DFT results

monoclinic W<sub>2</sub>VNaO<sub>8</sub> (P2/c)
functional: PBE+U
largest spin moment on one atom: 1.880 μB

SnC2O6 (C222)
functional: PBEsol
hole mass (harmonic mean over directions): 2.344 m_e